Formula	Space group	Functional	Result
Nb₂Pd₈As	Immm, #71	DFT (r2SCAN)	mean interband ε2 from 800 to 2500 nm 32
Y₂InSn	P2₁/m, #11	DFT (r2SCAN)	bulk modulus 66 GPa
FeRh₂Ir₅	I4/mmm, #139	DFT (r2SCAN)	net moment 0.0 μB/atom
ScRhSn	P-62m, #189	DFT (r2SCAN)	plasma frequency 3.30 eV; rms Fermi velocity 3.89 ×10⁵ m/s; resistivity times mean free path 18.5 ×10⁻¹⁶ Ω m²; lowest plasma frequency 2.88 eV; highest plasma frequency 4.02 eV; resistivity times mean free path along best axis 12.3 ×10⁻¹⁶ Ω m²